DFT (r2SCAN) predicts that a film with its surfaces parallel to the (101̄1) planes of chromium palladium carbide Cr₂Pd₂C (with a thickness of about 7 Å, orientation given in the ordered crystal's own axes) (remark: doubtful) has a vacuum work function of 4.4 eV.